1. Cu4Ti3Ge2 in P-62m: DFT-PBEsol (remark: without LO-TO splitting) maximum zone-center phonon frequency (no LO-TO splitting) 298 cm-1
2. Zr2N2O in C2/m, neutral missing N atom (VN) (5-fold site), 30-atom cell, chemical potentials of the pure elements: DFT-r2SCAN E_form 4.0 eV
3. trinickel silicide in I4/mmm: HISS electronic DOS in a window of about ±0.4 eV centered on the Fermi energy 0.479 states/eV per atom
4. MgAs2O6 in P-31m: DFT-PBEsol static dielectric constant κ 10